Calculated properties

| Crystal | Space group | Theory | Calculated band gap [eV] |
|---|---|---|---|
| rhombohedral CsLiCd3Te4 | R3m | HSE06 hybrid DFT | 1.71 |